Computed values

| Crystal | Space group | Theory | Remark | Result |
|---|---|---|---|---|
| Ga3InN4 | Pmm2 | AM05 | doubtful | directionally averaged long-wavelength refractive index 2.664 |
| ScRbO2 | P4/nmm | DFT (PBEsol) | - | directionally averaged long-wavelength refractive index 1.834; double refraction (ne − no) 0.049 |
| TaGaBa2O6 | Fm-3m | DFT (PBEsol) | - | directionally averaged long-wavelength refractive index 2.211; double refraction (ne − no) 0.000 |
| defect chalcopyrite Ga2MgSe4 | - | DFT (PBEsol) | - | directionally averaged long-wavelength refractive index 2.618 |
| HfY2MgO6 | R-3 | DFT (PBEsol) | - | directionally averaged long-wavelength refractive index 2.054; double refraction (ne − no) -0.220 |
| Sn2TiBa3O9 | P-3m1 | DFT (PBEsol) | - | directionally averaged long-wavelength refractive index 2.272; double refraction (ne − no) -0.009 |
| RhK2O2F | P-3m1 | DFT (PBEsol) | - | directionally averaged long-wavelength refractive index 2.275 |
| MgZrIrAl | F-43m | DFT (PBEsol) | - | directionally averaged long-wavelength refractive index 4.406; double refraction (ne − no) 0.000 |
| Lu2La4O9 | P3m1 | DFT (PBEsol) | - | directionally averaged long-wavelength refractive index 2.198; double refraction (ne − no) -0.027 |
| Li2Na2SSe | P4mm | DFT (PBEsol) | - | directionally averaged long-wavelength refractive index 2.068; double refraction (ne − no) -0.028 |
| Na2KCsTe2 | P-3m1 | DFT (PBEsol) | - | directionally averaged long-wavelength refractive index 2.109 |
| AlInO3 | R-3 | DFT (PBEsol) | - | directionally averaged long-wavelength refractive index 2.032; double refraction (ne − no) 0.020 |